First-principles data

Q: What does RPBE + a Boltzmann size-effect model give for Au2 Ga2 In1 in #194 (averaged over orientations, single crystal with fully diffuse surfaces) (remark: not checked against measurements; its bulk resistivity comes from a calculation that missed its lab check)?
A: The 295 K resistivity of a square nanowire, 5 nm × 5 nm cross-section is 44.3 μΩ cm, the 295 K resistivity of a square nanowire, 10 nm × 10 nm cross-section is 31.5 μΩ cm, the 295 K resistivity of a square nanowire, 20 nm × 20 nm cross-section is 25.2 μΩ cm and the 295 K resistivity of a square nanowire, 50 nm × 50 nm cross-section is 21.5 μΩ cm.

Q: What does r2SCAN + a Boltzmann size-effect model give for Ni3Si in Pm-3m ((110) top surface, current along [001], single crystal with fully diffuse surfaces) (remark: not checked against measurements; its bulk resistivity comes from a calculation that missed its lab check)?
A: The 295 K resistivity of a square nanowire, 5 nm × 5 nm cross-section is 73.7 μΩ cm, the 295 K resistivity of a square nanowire, 10 nm × 10 nm cross-section is 55.5 μΩ cm and the 295 K resistivity of a square nanowire, 20 nm × 20 nm cross-section is 45.7 μΩ cm.

Task: estimate the r2SCAN+SOC + a Boltzmann size-effect model result for rock salt TaC in #225 (averaged over orientations, single crystal with fully diffuse surfaces) (remark: not checked against measurements; its bulk resistivity comes from a calculation that missed its lab check; the phonons aren't converged).
Answer: 295 K resistivity of a square nanowire, 5 nm × 5 nm cross-section 35.8 μΩ cm, 295 K resistivity of a square nanowire, 10 nm × 10 nm cross-section 28.6 μΩ cm, 295 K resistivity of a square nanowire, 20 nm × 20 nm cross-section 25.2 μΩ cm and 295 K resistivity of a square nanowire, 50 nm × 50 nm cross-section 23.3 μΩ cm

Q: What does PBEsol + a Boltzmann size-effect model give for TiCr2 in Fd-3m (averaged over orientations, single crystal with fully diffuse surfaces) (remark: not checked against measurements; its bulk resistivity comes from a calculation that missed its lab check)?
A: The 295 K resistivity of a square nanowire, 5 nm × 5 nm cross-section is 38.8 μΩ cm, the 295 K resistivity of a square nanowire, 10 nm × 10 nm cross-section is 26.6 μΩ cm, the 295 K resistivity of a square nanowire, 20 nm × 20 nm cross-section is 20.4 μΩ cm and the 295 K resistivity of a square nanowire, 50 nm × 50 nm cross-section is 16.8 μΩ cm.